{"compound": "reaction (MeCp)* → cyclo[C(CH2)CHCHCHCH]* + H* on Al/Sc-terminated Al3Sc(111)", "method": "harmonic transition-state theory on rev-vdW-DF2", "remark": "this method missed its lab check on barriers", "log10(k_1/s⁻¹), forward step, T = 200 °C": 0.5, "log10(k_1/s⁻¹), forward step, T = 300 °C": 2.6, "log10(k_1/s⁻¹), forward step, T = 400 °C": 4.2, "log10 of the site-normalized backward rate constant in s⁻¹ at unit coverages, 300 °C": 2.8}
{"compound": "gas-phase dissociative electron attachment e⁻ + Zn(allyl)2 → Zn(allyl)⁻ + allyl", "method": "CCSD(T)//ωB97X-D3(BJ)", "remark": "not checked against measurements", "thermochemical reaction threshold ΔE(0 K) [eV]": 1.30}
{"compound": "SnO2 (P42/mnm) doped on the O site at an atomic ratio H/(H + O) = 1.56% (8.6×10²⁰ cm⁻³)", "system": "periodic charge-neutral doping, pristine r2SCAN lattice constants, SOC not included", "method": "LAK on r2SCAN geometries", "remark": "not checked against measurements", "free-electron-to-donor ratio n/N_D": 1}
{"compound": "wurtzite ZnO", "space_group": "P63mc", "system": "N on O's site next to a vacancy of Zn, charge +1, spin 1, about C1 symmetry, nucleus: Zn with 3 O at 1.93 to 1.96 Å and 1 N at 2.19 Å, 2.19 Å from the atom with the most spin", "method": "HSE", "remark": "the isotropic part lacks core polarization", "⁶⁷Zn principal hyperfine coupling constant (smallest in magnitude) [MHz]": 12.9, "⁶⁷Zn HFC tensor eigenvalue of intermediate magnitude [MHz]": 13.8, "zinc-67 hyperfine interaction along the principal axis of strongest coupling [MHz]": 20.7}
{"compound": "B(OH)2-OSi(OH)3 + H2PO4⁻ reaction in water (B–O cleavage, borosilicate glass cluster model)", "system": "3 additional explicit waters, etchant concentration 1 mol/L, associative mechanism, alternative to the lowest-energy path located", "method": "r2SCAN-D4/SMD//B3LYP-D4", "remark": "this method missed its lab check", "Gibbs energy of activation at 25 °C taken as the largest increase from the reactants or any preceding minimum [kJ/mol]": 45.9}
{"compound": "C2H5 adsorbed on the Ru (10-15) facet", "method": "r2SCAN+rVV10//rev-vdW-DF2", "remark": "the same calculation in rev-vdW-DF2 missed its lab check", "reaction energy of formation from gaseous CH4 and gaseous H2 [eV]": 0.41}
{"compound": "(001)Si/SiO2 structure (model no. 2)", "system": "O atom (bonded to 2 Si at 1.64 to 1.71 Å with an angle of 134°; 2.8 Å from the defect's centre; 2.1 Å into the Si from the interface) at a regular Si-Si bond with added H (charge +1; 1.9 Å into the Si from the interface) in a stack", "method": "HSE06 ΔSCF", "remark": "atoms' shifts narrowly missed their lab check; one small model of the interface; includes this model's interface dipole", "ΔBE(O 1s) vs. the interior mean of defect-free amorphous SiO2 [eV]": -0.71}
{"compound": "pristine Al(111)", "system": "surface Al atom (bonded to 6 Al, and to N of the adsorbate; 0.6 Å above the adsorbate-free surface's top heavy atom) beside the adsorbed product of the step SiMe3(NMe2) → SiMe3* + NMe2*, adsorbate coverage of 0.91 per nm²", "method": "r2SCAN+rVV10", "remark": "the product may have lower forms", "minimum bond distance r_min(Al–Al) [Å]": 2.86, "length of the longest aluminum–aluminum bond [Å]": 2.93, "surface–adsorbate Al–N bond length [Å]": 1.85}
{"compound": "low-density amorphous structure of InGaZnO4 at 5.53 grams per cubic centimetre", "system": "In atom (bonded to 5 O at 2.01 to 2.22 Å), quenched sample no. 4, free of defects", "method": "r2SCAN with semicore states", "remark": "such values missed their lab check, which had only other elements; a learned potential made the glass; the sign means little, as η is near 1", "¹¹⁵In NMR quadrupolar coupling parameter C_Q [MHz]": -295}
{"compound": "aqueous cleavage of the Si-H bond of Si(BH3⁻)(SiH3)(OH)-H (a cluster model of silicon with boron) by HF", "system": "3 extra explicit H2O, [etchant] = 1 M, associative pathway", "method": "DLPNO-CCSD(T)/CBS//B3LYP-D4 plus ωB97M-V/SMD solvation", "remark": "this method missed its lab check", "Gibbs energy of activation at 25 °C taken as the largest increase from the reactants or any preceding minimum [kJ/mol]": 123.3, "base-10 logarithm of the per-bond Eyring rate in s⁻¹ at 25 °C and an etchant concentration of 1 mol L⁻¹": -8.8}
{"compound": "rock-salt phase of Al0.67Sc0.33N containing 8.33 at.% Mg (cation basis) and 8.33 at.% O (anion basis)", "system": "cell and ions relaxed to zero stress, single Al28Sc16Mg4N44O4 SQS cell", "method": "DFT-LDA", "remark": "the same calculation in r2SCAN+rVV10 missed its lab check", "ΔE vs. wurtzite (B4) [meV per formula unit]": -14.9}
{"compound": "In-doped monoclinic HfO2 (P21/c) with In on 18.8% of cation sites and charge-compensating vacancies on 4.69% of O sites", "system": "cell and ions relaxed to zero stress, single Hf26In6O61 SQS cell", "method": "r2SCAN+rVV10", "remark": "not checked against measurements", "Hill-averaged bulk modulus [GPa]": 195, "arithmetic mean of the Voigt and Reuss shear moduli [GPa]": 89}
{"compound": "monoclinic HfO2", "space_group": "P21/c", "system": "Au on Hf's site, net spin 1 μB at charge -4 and 0 μB at charge -5", "method": "HSE", "remark": "it has rearranged away from the named sites; one charge is never the lowest (negative U); an unsure charge correction; such values missed their lab check", "energy released on relaxing charge state -4 from the equilibrium geometry of charge state -5 to its own [eV]": 1.18, "electron–phonon coupling strength (Huang–Rhys factor) in charge state -4, from the geometry of charge state -5": 54, "effective phonon energy ħΩ in charge state -4, along the -4/-5 configuration coordinate [meV]": 18, "energy released on relaxing charge state -5 from the equilibrium geometry of charge state -4 to its own [eV]": 1.44, "electron–phonon coupling strength (Huang–Rhys factor) in charge state -5, from the geometry of charge state -4": 58, "effective phonon energy ħΩ in charge state -5, along the -4/-5 configuration coordinate [meV]": 21}
{"compound": "(Y, Nb) co-doped SrTiO3 perovskite (1 Y and 1 Nb on Ti sites per 8 f.u.)", "system": "most favorable arrangement found, cell and ions relaxed, space group P1, referred to pseudo-cubic axes a ≤ b ≤ c", "method": "GGA-PBEsol", "remark": "the same calculation in PBEsol on the r2SCAN+rVV10 structure missed its lab check", "electronic contribution to the permittivity along a": 5.44, "b-axis optical permittivity": 5.44, "high-frequency dielectric constant along c": 5.32}
{"compound": "CF2 adsorbate on Si(111) with a complete Si–CH3 termination layer", "system": "intact molecule, surface coverage 0.87 nm^-2", "method": "r2SCAN+rVV10", "remark": "at best metastable, as a reacted form is lower in r2SCAN+rVV10", "E_def(surface) [eV]": 0.00, "energy cost of distorting the adsorbate from its free geometry to its adsorbed geometry [eV]": 0.00, "interaction energy of the strained adsorbate and surface in the distortion/interaction analysis [eV]": -0.16, "nonlocal dispersion contribution to the adsorption energy [eV]": -0.09, "change in zero-point energy upon adsorption [eV]": 0.02, "top harmonic vibrational wavenumber of the adsorbate [1/cm]": 1202}
{"compound": "benzotriazole adsorbed on amorphous Si3N4 with 4.3 NH2 and 4.3 NH per nm²", "system": "intact molecule, surface coverage 0.86 nm^-2", "method": "HSE06-D3//r2SCAN+rVV10", "remark": "not checked against measurements; one small patch, and a learned potential made the glass; the surface is metastable, as it has a lower form", "ΔE_ads (negative means binding) [eV]": -1.16}
{"compound": "AlB2-type B2Hf", "system": "at the r2SCAN equilibrium geometry", "method": "GGA-PBEsol", "resistivity–mean free path product for transport along a, constant-λ approximation [×10⁻¹⁶ Ω m²]": 21.3, "c-axis ρ₀λ figure of merit in the constant-mean-free-path approximation [×10⁻¹⁶ Ω m²]": 23.8, "ρ·λ (constant-MFP model, with ρ taken as 3/Tr σ) [×10⁻¹⁶ Ω m²]": 22.1}
{"compound": "aqueous [Sr(HPO4)(H2O)7]", "system": "square antiprismatic, singlet, ligand bound by 1 phosphoryl O, protonated at phosphoryl O; ligand, in any protonation state: phosphate", "method": "B3LYP-D4/C-PCM with no outer waters", "bond length from Sr to the ligand's phosphoryl O [Å]": 2.575, "shortest strontium–water bond length [Å]": 2.592, "maximum Sr–O(water) bond length [Å]": 2.708}
{"compound": "amorphous indium tin oxide with In:Sn = 1:1", "method": "DD-RSH-CAM (Thomas-Fermi range)", "remark": "a learned potential made the glass; not checked against measurements; this method's gaps are too wide, to judge by measurements on In-Ga-Zn oxides; larger cells give narrower gaps", "calculated band gap including tail states [eV]": 3.49}
{"compound": "Cr adatom on Ir(111)", "method": "transition-state theory on r2SCAN+rVV10", "remark": "this method missed its lab check on barriers", "hopping rate per path in the easiest direction at 25 °C [s⁻¹]": 3.3e+09, "hopping rate per path in the easiest direction at 100 °C [s⁻¹]": 1.2e+10, "hopping rate per path in the easiest direction at 250 °C [s⁻¹]": 5.6e+10}
{"compound": "gas-phase reaction RhCp(cod) → RhCp + cod", "system": "cod: 1,5-cyclooctadiene", "method": "PBE0-D3(BJ)", "remark": "not checked against measurements", "reaction enthalpy for bond cleavage at 298 K [kJ/mol]": 353.8, "reaction entropy change at 298 K, 1 bar [J/(mol K)]": 203}
{"compound": "bare C54-TiSi2(001)", "system": "reaction Hf(NMe2)4 → C8H23HfN4* + H* (by C-H scission; Hf(NMe2)4 = tetrakis(dimethylamido)hafnium) at a full inhibitor layer of butanethiol (bound by BuSH → C4H9S* + H*; 5.1 per nm²), less one molecule per cell,, 1.57 nm² cell", "method": "r2SCAN+rVV10", "remark": "an unconfirmed saddle; the slab has a lower form", "Bader charge of the reacting Si atom at the transition state [e]": 0.54, "Bader charge of the reacting C atom at the transition state [e]": 0.48, "Bader charge of the reacting H atom at the transition state [e]": -0.54}
{"compound": "an isolated pair of neutral Ga and Sr atoms", "system": "lowest electronic state found, relative to the separate atoms", "method": "scalar-relativistic PBE0", "remark": "not checked against measurements", "potential energy of interaction with the atoms 2 Å apart [eV]": 3.706, "potential energy of interaction with the atoms 2.2 Å apart [eV]": 1.582, "potential energy of interaction with the atoms 2.4 Å apart [eV]": 0.454, "potential energy of interaction with the atoms 2.6 Å apart [eV]": -0.071}
{"compound": "amorphous multicomponent oxide with In, Ga and Zn cations in a mole ratio of 1:3:2", "system": "O atom (bonded to 1 In, 1 Ga and 1 Zn at 1.82 to 2.03 Å), quenched sample no. 1, free of defects", "method": "LAK on r2SCAN geometries", "remark": "such values missed their lab check; a learned potential made the glass", "NQCC C_Q for ¹⁷O [MHz]": 4.97}
{"compound": "AlRu", "space_group": "Pm-3m, no. 221", "system": "slip by 1/2[1-11] on the (110) plane, normal strain of +3% across the plane (positive = tensile), σ_⊥ held at the resulting value and its work included", "method": "r²SCAN", "modulus of the Burgers vector for this slip [Å]": 2.584}
{"compound": "Cl atom elimination from B2Cl4 upon gas-phase electron capture to leave the BCl2BCl⁻ anion", "system": "parent molecule: diboron tetrachloride", "method": "B2GP-PLYP-D3(BJ)//ωB97X-D3(BJ)", "remark": "not checked against measurements; a ground state's spin is unsure", "thermochemical reaction threshold ΔE(0 K) [eV]": 3.26}
{"compound": "NbF4⁻ + SiH3⁺ ion-pair channel of gas-phase Nb(SiH3)F4 under electron impact", "method": "PBE0-D3(BJ)//ωB97X-D3(BJ)", "remark": "not checked against measurements", "thermochemical reaction threshold ΔE(0 K) [eV]": 8.58}
{"compound": "O2 molecule at an interstitial site in amorphous InGaZnO with an In:Ga:Zn ratio of 4:1:1", "system": "mean over near-void sites", "method": "DD-PBE0", "remark": "a learned potential made the glass; not checked against measurements, and a related check on crystals missed", "effective correlation energy U [eV]": 0.22}
{"compound": "amorphous Al2O3 with 7.2 OH/nm²", "system": "dicarbonyl(methylcyclopentadienyl)(nitrosyl)molybdenum adsorbed on a full inhibitor layer of acetylacetone (enol) (bound by Hacac + OH* → C5H7O2* + H2O; 3.6 per nm²), less one molecule per cell,, 1.11 nm² supercell", "method": "transition-state theory on r2SCAN+rVV10", "remark": "not checked against measurements; one patch of a glass that a learned potential made; the slab has a lower form; with estimated vibrations", "Arrhenius activation energy E_a,des for desorption of the intact molecule, T = 250 °C [eV]": 0.56, "log10 of the prefactor of molecular desorption in s⁻¹ at 250 °C": 17.9, "lg(k_des/s⁻¹), molecular desorption, T = 150 °C": 11.2, "lg(k_des/s⁻¹), molecular desorption, T = 250 °C": 12.5}
{"compound": "loss of one H atom from adsorbed CHCCHCC to the Al/Co-terminated CoAl(110) surface, leaving CCCHCC* and H*", "method": "r2SCAN+rVV10//rev-vdW-DF2", "remark": "not checked against measurements; the slab's lower magnetic state isn't used", "reaction energy with each species adsorbed separately [eV]": 0.20}
{"compound": "an intermediate of the gas-phase oxidative addition Mo(CO)5 + SiH4 → MoH(SiH3)(CO)5", "system": "singlet, with both the old and the new bonds", "method": "ωB97X-D3(BJ)", "entropy relative to the separated reactants at 298 K and 1 bar [J/(mol K)]": -131.6, "sum of Hirshfeld charges on the atoms of the first reactant [e]": 0.01}
{"compound": "CaIn4Pd", "space_group": "Cmcm, no. 63", "system": "r²SCAN meta-GGA geometry, axes labelled b, c, a from longest to shortest", "method": "r2SCAN with spin–orbit coupling + Boltzmann transport with a constant mean free path", "remark": "not checked against measurements", "transverse ordinary magnetoresistance Δρ/ρ_0 (three-axis mean, B × mean free path = 100 T·nm) [%]": 3.8, "transverse ordinary magnetoresistance Δρ/ρ_0 (three-axis mean, B × mean free path = 1000 T·nm) [%]": 80, "longitudinal orbital MR (three-axis average, field × mean free path = 100 T nm) [%]": 1.1, "longitudinal orbital MR (three-axis average, field × mean free path = 1000 T nm) [%]": 17}